{"compound": "octafluorocyclobutane adsorbed on bare Ge(100), with buckled dimers (p(2×2))", "system": "coverage 0.78 per nm², intact", "method": "r²SCAN+rVV10", "remark": "this method missed its lab check", "E_ads (negative for stable adsorption) [eV]": -0.42}
{"compound": "quartz (SiO2)", "space_group": "P3_221, trigonal", "system": "P dopant on a Si site paired with a Hf dopant on a Si site, charge +1, atom: O with 1 P at 1.51 Å and 1 Hf at 2.00 Å, 1.5 Å from the defect", "method": "DFT (r2SCAN)", "O Bader charge q (ground state) [e]": -1.45, "change in O Bader charge relative to the perfect crystal [e]": 0.17}
{"compound": "the gas-phase reaction Ge(EtCp)2 → Ge(EtCp) + EtCp", "method": "a collision-limit estimate on CCSD(T)//PBE0-D3(BJ)", "remark": "not checked against measurements", "log10 of an upper bound on the high-pressure rate constant in s⁻¹ at 200 °C": -9.0, "log10 of an upper bound on the high-pressure rate constant in s⁻¹ at 300 °C": -3.8, "log10 of an upper bound on the high-pressure rate constant in s⁻¹ at 400 °C": -0.1}
{"compound": "elementary step C2H5* + O* → C2H4* + OH* on Ir(211)", "method": "r²SCAN+rVV10//rev-vdW-DF2", "remark": "the same calculation in rev-vdW-DF2 missed its lab check", "ETS − EIS, with the reactants adsorbed separately as the initial state [eV]": 1.50}
{"compound": "an isolated pair of neutral Be and I atoms", "system": "lowest electronic state found, relative to the separate atoms", "method": "scalar-relativistic r²SCAN", "remark": "not checked against measurements", "interaction energy at a separation of 1.6 Å [eV]": 1.548, "interaction energy at a separation of 1.8 Å [eV]": -1.623, "interaction energy at a separation of 2 Å [eV]": -2.838}
{"compound": "Si-terminated HfSi(210) slab with SiBr adsorbed (bulk axes b < c < a)", "method": "optB88-vdW//rev-vdW-DF2", "remark": "the same calculation in rev-vdW-DF2 missed its lab check; some starts fell apart, so it may be short-lived", "ΔEf (vs. SiH4(g), HBr(g), H2(g)) [eV]": -1.47}
{"compound": "elementary step cyclo[C(CH)CHCHCHCH]* + O* -> cyclo[C(C)CHCHCHCH]* + OH* on the Ru(0001) surface", "method": "harmonic transition-state theory on optB88-vdW//rev-vdW-DF2", "remark": "the same calculation in rev-vdW-DF2 missed its lab check on barriers", "log10(kf/s⁻¹) at 200 °C, per site at unit coverages": -1.6, "log10(kf/s⁻¹) at 300 °C, per site at unit coverages": 1.0, "log10(kf/s⁻¹) at 400 °C, per site at unit coverages": 2.8, "log10 of the reverse rate coefficient in s⁻¹ per surface site at 300 °C, for unit coverages of the reacting species": 4.8}
{"compound": "amorphous InGaZnO_x (In/Ga/Zn molar ratio 1/3/6)", "system": "Zn atom (bonded to 5 O at 1.93 to 2.39 Å), defect-free, quenched sample 1", "method": "r²SCAN with semicore states", "remark": "such values missed their lab check; a learned potential made the glass", "⁶⁷Zn quadrupolar coupling constant C_Q [MHz]": 22.1}
{"compound": "a free-standing (0001) film of 7 cation layers cut from α (corundum, R-3c) Al2O3", "system": "indexed on a 4.8 × 4.8 × 13.0 Å cell, 2×2 cell, bare, doped with 1 Y for Al per 78 Å² cell, dopants in the outermost cation layer", "method": "LDA on r²SCAN+rVV10 geometries", "remark": "not checked against measurements", "solution energy (taking up bixbyite Y2O3 and giving off corundum) [eV per Y]": 0.400, "ΔE_vac(doped) − ΔE_vac(undoped) with ΔE_vac taken as dopant-side face minus far face [eV]": -1.28}
{"compound": "amorphous InGaZnO4 with 6.9 OH per nm²", "system": "Zn atom (bonded to 2 C, and to O of the surface) of intact adsorbed ZnMe2, coverage 0.86 per nm²", "method": "r²SCAN on r²SCAN+rVV10 geometries", "remark": "one small patch, and a learned potential made the glass; the surface is metastable, as it has a lower form", "ground-state QTAIM charge of Zn [e]": 0.87, "Q_Bader of Zn (final state, incl. core-hole charge) [e]": 1.44, "Bader electrons gained by the adsorbate upon core-hole creation (overestimates the charge transfer)": 0.14}
{"compound": "Si(100)-(2×1) with two Cl per dimer, one on each dimer atom", "system": "AsH3 adsorbed, 1.18 nm² cell", "method": "transition-state theory on optB88-vdW//r²SCAN+rVV10", "remark": "not checked against measurements", "common logarithm of k_des in s⁻¹ for the molecularly adsorbed species leaving intact at 150 °C": 12.7, "common logarithm of k_des in s⁻¹ for the molecularly adsorbed species leaving intact at 250 °C": 13.0, "common logarithm of k_des in s⁻¹ for the molecularly adsorbed species leaving intact at 350 °C": 13.1, "common logarithm of k_des in s⁻¹ for the molecularly adsorbed species leaving intact at 450 °C": 13.1}
{"compound": "the reaction SiH2N(CH3)2* → SiHN(CH3)2* + H* on Ni/Si-terminated NiSi(010) (axes b < a < c)", "method": "RPBE//rev-vdW-DF2", "remark": "not checked against measurements", "surface reaction energy ΔE, each adsorbate in its own cell [eV]": -0.43}
{"compound": "β-Si3N4", "space_group": "P63/m", "system": "interstitial Fe, charge +1, 3 unpaired electrons, no free-carrier scattering, 1e20 defects/cm³, averaged over directions", "method": "PBEsol (partly with r²SCAN force constants) + T-matrix and Boltzmann transport", "remark": "the same calculation in r2SCAN missed its lab check on dopants that give free carriers; the defect's scattering is probably a little low; leaves out scattering by the defect's spin or reorientation; this method makes the pure crystal's conductivity far too high", "LTC at 300 K with the defect modelled as massless and altering only the interatomic force constants [W m-1 K-1]": 140}
{"compound": "Ga–N bond cleavage in Ga(OH)2(H2O)-NHGa(OH)2(H2O) (a cluster model of GaN) by Cl⁻ in aqueous solution", "system": "3 further explicit waters, etchant at 1 mol/L, a path on which the metal first binds the new group", "method": "PBE0-D3(BJ)/SMD//B3LYP-D4", "remark": "this method missed its lab check; in ωB97M-V/SMD it lies below a neighboring minimum, so is no barrier from that side; includes the metal's uptake of water; the metal may hold too few waters; forms with a further bridge, which can be much lower, were left out", "ΔG at 25 °C from the separated reactants to the first transition state (Ga–Cl bond formation with hydrogen transfer) [kJ/mol]": -3.5}
{"compound": "the reaction cyclo[CH(SiCl)CHCHCHCH]* → cyclo[CH(Si)CHCHCHCH]* + Cl* on Si-terminated Mo3Si(110)", "method": "harmonic transition-state theory on RPBE//rev-vdW-DF2", "200 °C forward rate constant, log10(k/s⁻¹)": 11.4, "300 °C forward rate constant, log10(k/s⁻¹)": 11.9, "400 °C forward rate constant, log10(k/s⁻¹)": 12.3, "log10 of the reverse rate coefficient in s⁻¹ per surface site at 300 °C, for unit coverages of the reacting species": 10.0}
{"compound": "indium gallium oxide (amorphous, 1 In per 1 Ga)", "system": "Ga atom (bonded to 4 O; 3.51 Å from the defect) at an O vacancy holding one H (charge -1; as H on metal; the missing O was bonded to 2 In and 1 Ga; nearest metals Ga at 1.7 Å, In at 2.3 Å, In at 2.4 Å, Ga at 3.1 Å and In at 3.2 Å)", "method": "DFT (r2SCAN)", "remark": "such values missed their lab check; a learned potential made the glass; metals trap two of the electrons, and in HSE06 such forms are almost never as stable as charge +1", "⁷¹Ga quadrupole coupling C_Q (eQV_zz/h) [MHz]": -19.1, "electric field gradient asymmetry parameter": 0.88}